Calculated properties

[HSE06] PbMgF4 (Cmc21): calculated bandgap energy = 6.36 eV
[DD-r²SCANH with spin-orbit coupling] rhombohedral Tl2BaSe2 (R-3m, rhombohedral): calculated bandgap energy = 2.14 eV
[HSE06] tetragonal CsAuS2 (P4/mbm, tetragonal): calculated bandgap energy = 1.99 eV
[evGW0] N-phase sodium niobate: calculated bandgap energy = 4.88 eV; vs expt.: NaNbO3 (Pbcm): band gap 3.4 eV (approximate typical value)